DFT results

Calculations on ordered SrIn$_{1.5}$Ga$_{0.5}$S$_{4}$ (space group #16) with HSE06 yield a ρ$_{calc}$ of 3.889 g/cm3, an average nearest-neighbor distance ⟨d$_{NN}$⟩ of 2.509 Å, an a-axis lattice constant of 6.362 Å, a b lattice parameter of 7.489 Å, a lattice parameter c of 7.580 Å and an average bond length from In to its 4 closest atoms of 2.468 Å.
Calculations on TaNi2Al2Ge (space group I4/mmm) with r2SCAN yield a ρ$_{calc}$ of 8.835 g/cm3, an average nearest-neighbor distance ⟨d$_{NN}$⟩ of 2.530 Å, an a-axis lattice constant of 3.999 Å, a lattice parameter c of 19.98 Å, an average bond length from Al to its 4 closest atoms of 2.473 Å and an average bond length from Ge to its 4 closest atoms of 2.495 Å.
With HSE06, we obtain for ordered GaAlTe$_{2.5}$Se$_{0.5}$ (space group #1) a ρ$_{calc}$ of 4.888 g/cm3, an average nearest-neighbor distance ⟨d$_{NN}$⟩ of 2.550 Å, an a-axis lattice constant of 7.110 Å, a b lattice parameter of 7.248 Å, a lattice parameter c of 7.253 Å and an average bond length from Te to its 2 closest atoms of 2.619 Å.
Calculations on ordered TaPd$_{9}$In$_{1.5}$Ga$_{0.5}$ (space group #139) with r2SCAN yield a ρ$_{calc}$ of 12.04 g/cm3, an average nearest-neighbor distance ⟨d$_{NN}$⟩ of 2.755 Å, an a-axis lattice constant of 5.596 Å, a lattice parameter c of 23.71 Å, an average bond length from Ga to its 12 closest atoms of 2.817 Å and an average bond length from In to its 12 closest atoms of 2.797 Å.
With r2SCAN, we obtain for Sr2Ca2MgCdP4 (space group Cm) a ρ$_{calc}$ of 3.425 g/cm3, an average nearest-neighbor distance ⟨d$_{NN}$⟩ of 2.748 Å, an a-axis lattice constant of 16.70 Å, a b lattice parameter of 4.274 Å, a lattice parameter c of 7.012 Å and an angle between the a and c axes of the conventional cell of 90.17 °.
Calculations on V$_{4}$Pd$_{4}$AgAu$_{3}$ (space group #5) with PBEsol (remark: doubtful) yield a ρ$_{calc}$ of 12.56 g/cm3, an average nearest-neighbor distance ⟨d$_{NN}$⟩ of 2.694 Å, an a-axis lattice constant of 9.126 Å, a b lattice parameter of 8.241 Å, a lattice parameter c of 4.747 Å and an angle between the a and c axes of the conventional cell of 100.4 °.
Calculations on IrNiCuAl$_{2}$Ga (space group #107) with r2SCAN yield a ρ$_{calc}$ of 9.475 g/cm3, an average nearest-neighbor distance ⟨d$_{NN}$⟩ of 2.526 Å, an a-axis lattice constant of 4.189 Å, a lattice parameter c of 17.50 Å, an average bond length from Al to its 8 closest atoms of 2.545 Å and an average bond length from Ga to its 8 closest atoms of 2.570 Å.
With PBEsol, we obtain for Rh$_{8}$FeCo (space group #65) a ρ$_{calc}$ of 11.99 g/cm3, an average nearest-neighbor distance ⟨d$_{NN}$⟩ of 2.599 Å, an a-axis lattice constant of 3.757 Å, a b lattice parameter of 18.40 Å, a lattice parameter c of 3.757 Å and an average bond length from Co to its 12 closest atoms of 2.593 Å.